Calculations on SnGeO4 in Cmmm (under biaxial strain of -2% in the (001) plane) with DFT-PBE yield a volume of 11 Å³ per atom.

With DFT-PBEsol, we obtain for RuZr2N3 in P-3m1 a volume of 11 Å³ per atom.

With DFT-PBE, we obtain for SnSiSe4 in C2 (under biaxial strain of -1.5% in the (010) plane) a volume of 33 Å³ per atom.

Calculations on PbTiO2Te in P4/mmm with DFT-r2SCAN yield a volume of 19 Å³ per atom.

With PET-OMat-S+D3(BJ) (machine-learned potential), we obtain for Ga2SiTe in P3m1 (under biaxial strain of +2% in the (0001) plane) a volume of 26 Å³ per atom.

Calculations on Ba2AgAuBi2 in P-6m2 with PET-OMat-S (machine-learned potential) yield a volume of 34 Å³ per atom.

Calculations on Pd3AgCuIn in P3m1 with MACE-MPA-0 (machine-learned potential) yield a volume of 16 Å³ per atom.

Calculations on PtPdNi2Ge4 in Pm with DFT-PBE yield a volume of 15 Å³ per atom.

Calculations on NiAg3 in P4/mmm with MACE-MPA-0 (machine-learned potential) yield a volume of 16 Å³ per atom.

Calculations on Ca5CdO6 in Cm (-0.75% [100] uniaxial strain) with PET-OMAD-S (machine-learned potential) yield a volume of 16 Å³ per atom.

With DFT-PBE, we obtain for SiGe5N8 in Pm a volume of 12 Å³ per atom.

With DFT-PBE, we obtain for CuZnInSb2 in Pmmm a volume of 24 Å³ per atom.